NbTiO4 (space group Cmmm)
functional: r²SCAN
bulk modulus: 228 GPa

Ga3Hg8Cu4AgS16 (space group I-4)
functional: r²SCAN
bulk modulus: 67 GPa

Mg3Al4Rh(HPO4)4(PO4)4·8H2O (space group P1)
functional: r²SCAN
bulk modulus: 40 GPa

TiMgN2 (space group I41/amd)
functional: r²SCAN
bulk modulus: 231 GPa